1. BaAlGeH (space group P3m1): r²SCAN crystallographic density D$_{x}$ 4.59 g/cc, formation energy with respect to competing phases -92 meV per atom, crystal binding energy relative to isolated atoms 3.60 eV per atom
2. LiBiCl$_{4}$ (space group I4$_{1}$/a): r²SCAN+rVV10 net spin moment 0.00 μB per atom